Simulation summary

According to DFT-r2SCAN, TiCuSrSe3 (Cmcm, orthorhombic) has an energy above hull of 54 meV/atom, a cohesive energy of 4.38 eV/atom and a density of 5.52 g/cm³.
According to r²SCAN+rVV10, Tl5SeBr2F (Cmc21, orthorhombic) has a calculated band gap of 1.54 eV.